crystal & space group & case & method & remark & result \\
\hline
bixbyite In2O3 & Ia-3 & Sn on In's site next to Zn on In's site, in its lowest form at each charge & DD-r2SCAN & not checked against measurements & lowest principal value of the force dipole tensor at defect charge q = 0 (positive when it dilates the crystal) -8.6 eV; middle principal value of the elastic dipole tensor P$_{ij}$ at q = 0 (positive = expands the crystal) -6.7 eV; maximum eigenvalue of the elastic dipole tensor P$_{ij}$ for q = 0 (positive = expansive) -5.5 eV \\
cubic Y$_2$O$_3$ & Ia$\bar{3}$ & Bi-on-Y substitution (Bi$_{\mathrm{Y}}$), in its lowest form at each charge & DFT-HSE06 & not checked against measurements & lowest diagonal component of the elastic dipole tensor in its principal axes, for charge state -2 and a Fermi level at the valence band edge (positive if it swells the crystal) 13.8 eV; middle eigenvalue of the elastic dipole tensor, charge state -2, E$_F$ at the valence band maximum (positive for lattice expansion) 16.0 eV; most positive principal value of the elastic dipole tensor for charge state -2, Fermi level pinned at the VBM (positive for an expansive defect) 17.0 eV \\
zincblende InP & - & H–Se complex (H$_{\mathrm{i}}$–Se$_{\mathrm{P}}$), in its lowest form at each charge & DD-r2SCAN & - & lowest principal value of the force dipole tensor at defect charge q = 0 (positive when it dilates the crystal) 4.5 eV; middle principal value of the elastic dipole tensor P$_{ij}$ at q = 0 (positive = expands the crystal) 4.5 eV; maximum eigenvalue of the elastic dipole tensor P$_{ij}$ for q = 0 (positive = expansive) 4.8 eV \\
monoclinic HfO2 & P21/c & Ca on Hf's site next to N on O's site, in its lowest form at each charge & DFT-r2SCAN & the supercell may bias an open shell's anisotropy; not checked against measurements & lowest principal value of the force dipole tensor at defect charge q = 0 (positive when it dilates the crystal) 1.0 eV; middle principal value of the elastic dipole tensor P$_{ij}$ at q = 0 (positive = expands the crystal) 11.3 eV; maximum eigenvalue of the elastic dipole tensor P$_{ij}$ for q = 0 (positive = expansive) 19.5 eV \\
rutile SnO2 & P42/mnm & Nb on Sn's site next to Zn on Sn's site, in its lowest form at each charge & HSEsol & not checked against measurements & lowest diagonal component of the elastic dipole tensor in its principal axes, for charge state -1 and a Fermi level at the valence band edge (positive if it swells the crystal) -3.3 eV; middle eigenvalue of the elastic dipole tensor, charge state -1, E$_F$ at the valence band maximum (positive for lattice expansion) -2.2 eV; most positive principal value of the elastic dipole tensor for charge state -1, Fermi level pinned at the VBM (positive for an expansive defect) 2.2 eV \\
HfSiO4 & I41/amd & P on Si's site next to Y on Hf's site, in its lowest form at each charge & HSEsol & the supercell may bias an open shell's anisotropy; not checked against measurements & lowest diagonal component of the elastic dipole tensor in its principal axes, for charge state +1 and a Fermi level at the valence band edge (positive if it swells the crystal) 6.2 eV; middle eigenvalue of the elastic dipole tensor, charge state +1, E$_F$ at the valence band maximum (positive for lattice expansion) 10.9 eV; most positive principal value of the elastic dipole tensor for charge state +1, Fermi level pinned at the VBM (positive for an expansive defect) 13.0 eV \\
2H-AlN & - & Mg–Ca complex (Mg$_{\mathrm{Al}}$–Ca$_{\mathrm{Al}}$), in its lowest form at each charge & DFT-r2SCAN & the spin is unsure; not checked against measurements & lowest principal value of the force dipole tensor at defect charge q = 0 (positive when it dilates the crystal) 16.5 eV; middle principal value of the elastic dipole tensor P$_{ij}$ at q = 0 (positive = expands the crystal) 24.7 eV; maximum eigenvalue of the elastic dipole tensor P$_{ij}$ for q = 0 (positive = expansive) 25.2 eV \\
Si-I & - & Cr–Zn complex (Cr$_{\mathrm{i}}$–Zn$_{\mathrm{Si}}$), in its lowest form at each charge & DFT-r2SCAN & - & lowest principal value of the force dipole tensor at defect charge q = 0 (positive when it dilates the crystal) 1.1 eV; middle principal value of the elastic dipole tensor P$_{ij}$ at q = 0 (positive = expands the crystal) 4.7 eV; maximum eigenvalue of the elastic dipole tensor P$_{ij}$ for q = 0 (positive = expansive) 7.6 eV \\
sinoite (Si$_2$N$_2$O) & - & P–B complex (P$_{\mathrm{Si}}$–B$_{\mathrm{Si}}$), in its lowest form at each charge & DFT-HSE06 & the pair may not be bound; not checked against measurements & lowest diagonal component of the elastic dipole tensor in its principal axes, for charge state -2 and a Fermi level at the valence band edge (positive if it swells the crystal) -8.7 eV; middle eigenvalue of the elastic dipole tensor, charge state -2, E$_F$ at the valence band maximum (positive for lattice expansion) 0.5 eV; most positive principal value of the elastic dipole tensor for charge state -2, Fermi level pinned at the VBM (positive for an expansive defect) 7.4 eV \\
monoclinic ZrO$_2$ & - & Y–Mg complex (Y$_{\mathrm{Zr}}$–Mg$_{\mathrm{Zr}}$), in its lowest form at each charge & DFT-HSE06 & the pair may not be bound; not checked against measurements & lowest diagonal component of the elastic dipole tensor in its principal axes, for charge state -3 and a Fermi level at the valence band edge (positive if it swells the crystal) 2.5 eV; middle eigenvalue of the elastic dipole tensor, charge state -3, E$_F$ at the valence band maximum (positive for lattice expansion) 7.3 eV; most positive principal value of the elastic dipole tensor for charge state -3, Fermi level pinned at the VBM (positive for an expansive defect) 19.7 eV \\
beta-Si$_3$N$_4$ & - & Hf–C complex (Hf$_{\mathrm{Si}}$–C$_{\mathrm{Si}}$), in its lowest form at each charge & DFT-HSE06 & not checked against measurements & lowest principal value of the force dipole tensor at defect charge q = 0 (positive when it dilates the crystal) -2.1 eV; middle principal value of the elastic dipole tensor P$_{ij}$ at q = 0 (positive = expands the crystal) 0.3 eV; maximum eigenvalue of the elastic dipole tensor P$_{ij}$ for q = 0 (positive = expansive) 24.3 eV \\
quartz (SiO$_2$) & P3$_2$21 & F–Hf complex (F$_{\mathrm{i}}$–Hf$_{\mathrm{Si}}$), in its lowest form at each charge & DD-r2SCAN & not checked against measurements & lowest diagonal component of the elastic dipole tensor in its principal axes, for charge state -1 and a Fermi level at the valence band edge (positive if it swells the crystal) 4.6 eV; middle eigenvalue of the elastic dipole tensor, charge state -1, E$_F$ at the valence band maximum (positive for lattice expansion) 8.2 eV; most positive principal value of the elastic dipole tensor for charge state -1, Fermi level pinned at the VBM (positive for an expansive defect) 17.2 eV \\
β-Ga$_2$O$_3$ & - & Sn–Fe complex (Sn$_{\mathrm{Ga}}$–Fe$_{\mathrm{Ga}}$), in its lowest form at each charge & DFT-r2SCAN & the supercell may bias an open shell's anisotropy; not checked against measurements & lowest principal value of the force dipole tensor at defect charge q = 0 (positive when it dilates the crystal) 10.6 eV; middle principal value of the elastic dipole tensor P$_{ij}$ at q = 0 (positive = expands the crystal) 11.4 eV; maximum eigenvalue of the elastic dipole tensor P$_{ij}$ for q = 0 (positive = expansive) 15.2 eV \\
alpha-BeO & - & interstitial Hf (Hf$_{\mathrm{i}}$), in the lowest form on its migration path & DFT-r2SCAN & a rival form or path lies close; not checked against measurements & lowest diagonal component of the elastic dipole tensor in its principal axes, for charge state +2 and a Fermi level at the valence band edge (positive if it swells the crystal) 29.5 eV; middle eigenvalue of the elastic dipole tensor, charge state +2, E$_F$ at the valence band maximum (positive for lattice expansion) 31.9 eV; most positive principal value of the elastic dipole tensor for charge state +2, Fermi level pinned at the VBM (positive for an expansive defect) 43.4 eV \\
CuAu-I ordered In$_{0.5}$Ga$_{0.5}$As & - & Zn-on-Ga substitution (Zn$_{\mathrm{Ga}}$), an ordered alloy, in its lowest form at each charge & DD-r2SCAN & not checked against measurements & lowest diagonal component of the elastic dipole tensor in its principal axes, for charge state -1 and a Fermi level at the valence band edge (positive if it swells the crystal) -1.1 eV; middle eigenvalue of the elastic dipole tensor, charge state -1, E$_F$ at the valence band maximum (positive for lattice expansion) -1.1 eV; most positive principal value of the elastic dipole tensor for charge state -1, Fermi level pinned at the VBM (positive for an expansive defect) 1.0 eV \\
B1 MgO & - & Li–Al complex (Li$_{\mathrm{Mg}}$–Al$_{\mathrm{Mg}}$), in its lowest form at each charge & DD-r2SCAN & the supercell may bias an open shell's anisotropy; not checked against measurements & lowest diagonal component of the elastic dipole tensor in its principal axes, for charge state +1 and a Fermi level at the valence band edge (positive if it swells the crystal) -4.1 eV; middle eigenvalue of the elastic dipole tensor, charge state +1, E$_F$ at the valence band maximum (positive for lattice expansion) -3.6 eV; most positive principal value of the elastic dipole tensor for charge state +1, Fermi level pinned at the VBM (positive for an expansive defect) -2.3 eV \\
BN & F-43m & interstitial Br, in the lowest form on its migration path & DFT-PBEsol & not checked against measurements & lowest diagonal component of the elastic dipole tensor in its principal axes, for charge state +1 and a Fermi level at the valence band edge (positive if it swells the crystal) 43.1 eV; middle eigenvalue of the elastic dipole tensor, charge state +1, E$_F$ at the valence band maximum (positive for lattice expansion) 46.7 eV; most positive principal value of the elastic dipole tensor for charge state +1, Fermi level pinned at the VBM (positive for an expansive defect) 77.2 eV \\
alpha-GaN & - & vacancy–Fe complex (V$_{\mathrm{N}}$–Fe$_{\mathrm{Ga}}$), in its lowest form at each charge & DFT-HSE06 & not checked against measurements & lowest diagonal component of the elastic dipole tensor in its principal axes, for charge state -1 and a Fermi level at the valence band edge (positive if it swells the crystal) -11.8 eV; middle eigenvalue of the elastic dipole tensor, charge state -1, E$_F$ at the valence band maximum (positive for lattice expansion) -2.6 eV; most positive principal value of the elastic dipole tensor for charge state -1, Fermi level pinned at the VBM (positive for an expansive defect) -2.6 eV \\
α-Al$_2$O$_3$ & R$\bar{3}$c & Si–Si complex (Si$_{\mathrm{Al}}$–Si$_{\mathrm{Al}}$), in its lowest form at each charge & DD-r2SCAN & not checked against measurements & lowest diagonal component of the elastic dipole tensor in its principal axes, for charge state -2 and a Fermi level at the valence band edge (positive if it swells the crystal) 20.9 eV; middle eigenvalue of the elastic dipole tensor, charge state -2, E$_F$ at the valence band maximum (positive for lattice expansion) 44.4 eV; most positive principal value of the elastic dipole tensor for charge state -2, Fermi level pinned at the VBM (positive for an expansive defect) 44.4 eV \\
zincblende GaSb & F$\bar{4}$3m & vacancy–Be complex (V$_{\mathrm{Sb}}$–Be$_{\mathrm{Ga}}$), in its lowest form at each charge & DFT-r2SCAN & not checked against measurements & lowest principal value of the force dipole tensor at defect charge q = 0 (positive when it dilates the crystal) -16.4 eV; middle principal value of the elastic dipole tensor P$_{ij}$ at q = 0 (positive = expands the crystal) -6.0 eV; maximum eigenvalue of the elastic dipole tensor P$_{ij}$ for q = 0 (positive = expansive) -3.3 eV \\
ordered Hf$_{0.5}$Zr$_{0.5}$O$_2$ & Pc & Y–Al complex (Y$_{\mathrm{Zr}}$–Al$_{\mathrm{Zr}}$), an ordered alloy, in its lowest form at each charge & DD-r2SCAN & the pair may not be bound; not checked against measurements & lowest diagonal component of the elastic dipole tensor in its principal axes, for charge state -2 and a Fermi level at the valence band edge (positive if it swells the crystal) -0.5 eV; middle eigenvalue of the elastic dipole tensor, charge state -2, E$_F$ at the valence band maximum (positive for lattice expansion) 2.8 eV; most positive principal value of the elastic dipole tensor for charge state -2, Fermi level pinned at the VBM (positive for an expansive defect) 15.9 eV \\
cubic CdTe & - & F-on-Te substitution (F$_{\mathrm{Te}}$), in its lowest form at each charge & DFT-HSE06 & not checked against measurements & lowest diagonal component of the elastic dipole tensor in its principal axes, for charge state +1 and a Fermi level at the valence band edge (positive if it swells the crystal) -1.5 eV; middle eigenvalue of the elastic dipole tensor, charge state +1, E$_F$ at the valence band maximum (positive for lattice expansion) 2.7 eV; most positive principal value of the elastic dipole tensor for charge state +1, Fermi level pinned at the VBM (positive for an expansive defect) 3.7 eV \\
ZB GaAs & - & interstitial Mo (Mo$_{\mathrm{i}}$), in the lowest form on its migration path & DFT-HSE06 & the same calculation in r2SCAN missed its lab check & lowest diagonal component of the elastic dipole tensor in its principal axes, for charge state +2 and a Fermi level at the valence band edge (positive if it swells the crystal) 4.6 eV; middle eigenvalue of the elastic dipole tensor, charge state +2, E$_F$ at the valence band maximum (positive for lattice expansion) 6.1 eV; most positive principal value of the elastic dipole tensor for charge state +2, Fermi level pinned at the VBM (positive for an expansive defect) 6.1 eV \\
Cu2O & Pn-3m & Zn on Cu's site next to Zn on Cu's site, in its lowest form at each charge & DFT-HSE06 & the pair may not be bound; not checked against measurements & lowest diagonal component of the elastic dipole tensor in its principal axes, for charge state +2 and a Fermi level at the valence band edge (positive if it swells the crystal) 2.8 eV; middle eigenvalue of the elastic dipole tensor, charge state +2, E$_F$ at the valence band maximum (positive for lattice expansion) 2.8 eV; most positive principal value of the elastic dipole tensor for charge state +2, Fermi level pinned at the VBM (positive for an expansive defect) 3.8 eV \\
cubic Sc$_2$O$_3$ & - & Zr–F complex (Zr$_{\mathrm{Sc}}$–F$_{\mathrm{O}}$), in its lowest form at each charge & DFT-HSE06 & the supercell may bias an open shell's anisotropy; not checked against measurements & lowest diagonal component of the elastic dipole tensor in its principal axes, for charge state +1 and a Fermi level at the valence band edge (positive if it swells the crystal) 4.9 eV; middle eigenvalue of the elastic dipole tensor, charge state +1, E$_F$ at the valence band maximum (positive for lattice expansion) 5.2 eV; most positive principal value of the elastic dipole tensor for charge state +1, Fermi level pinned at the VBM (positive for an expansive defect) 7.5 eV \\
zincblende ZnS & F$\bar{4}$3m & vacancy–Al complex (V$_{\mathrm{S}}$–Al$_{\mathrm{Zn}}$), in its lowest form at each charge & DFT-HSE06 & the pair may not be bound; not checked against measurements & lowest diagonal component of the elastic dipole tensor in its principal axes, for charge state +1 and a Fermi level at the valence band edge (positive if it swells the crystal) -7.7 eV; middle eigenvalue of the elastic dipole tensor, charge state +1, E$_F$ at the valence band maximum (positive for lattice expansion) -0.9 eV; most positive principal value of the elastic dipole tensor for charge state +1, Fermi level pinned at the VBM (positive for an expansive defect) -0.4 eV \\
theta-TaN & P$\bar{6}$m2 & complex formed by a Ta monovacancy and a vanadium-on-Ta substitution, in the lowest form on its migration path & DFT-PBEsol & not checked against measurements & P$_{min}$, lowest principal value of the elastic dipole tensor P$_{ij}$ (P > 0 for expansion) -32.0 eV; second-largest principal component of the elastic dipole tensor (positive if the defect expands the lattice) -11.5 eV; elastic dipole tensor, max. principal value (> 0 for expansion) -8.0 eV \\
4H-SiC & P63mc & B on Si's site next to a vacancy of Si, in its lowest form at each charge & DFT-HSE06 & the spin is unsure; not checked against measurements & lowest diagonal component of the elastic dipole tensor in its principal axes, for charge state -1 and a Fermi level at the valence band edge (positive if it swells the crystal) -8.7 eV; middle eigenvalue of the elastic dipole tensor, charge state -1, E$_F$ at the valence band maximum (positive for lattice expansion) -2.4 eV; most positive principal value of the elastic dipole tensor for charge state -1, Fermi level pinned at the VBM (positive for an expansive defect) -1.4 eV \\
diamond-cubic Ge & - & S–B complex (S$_{\mathrm{Ge}}$–B$_{\mathrm{Ge}}$), in its lowest form at each charge & DFT-r2SCAN & - & lowest principal value of the force dipole tensor at defect charge q = 0 (positive when it dilates the crystal) -10.7 eV; middle principal value of the elastic dipole tensor P$_{ij}$ at q = 0 (positive = expands the crystal) -10.4 eV; maximum eigenvalue of the elastic dipole tensor P$_{ij}$ for q = 0 (positive = expansive) -2.6 eV \\
wurtzite ZnO & P63mc & Cu on Zn's site next to N on O's site, in its lowest form at each charge & DFT-r2SCAN & not checked against measurements & lowest diagonal component of the elastic dipole tensor in its principal axes, for charge state -1 and a Fermi level at the valence band edge (positive if it swells the crystal) -1.4 eV; middle eigenvalue of the elastic dipole tensor, charge state -1, E$_F$ at the valence band maximum (positive for lattice expansion) 0.2 eV; most positive principal value of the elastic dipole tensor for charge state -1, Fermi level pinned at the VBM (positive for an expansive defect) 0.2 eV \\
rutile GeO$_2$ & P4$_2$/mnm & Ta-on-Ge substitution (Ta$_{\mathrm{Ge}}$), in its lowest form at each charge & DFT-HSE06 & the supercell may bias an open shell's anisotropy; not checked against measurements & lowest principal value of the force dipole tensor at defect charge q = 0 (positive when it dilates the crystal) 7.0 eV; middle principal value of the elastic dipole tensor P$_{ij}$ at q = 0 (positive = expands the crystal) 14.6 eV; maximum eigenvalue of the elastic dipole tensor P$_{ij}$ for q = 0 (positive = expansive) 22.1 eV \\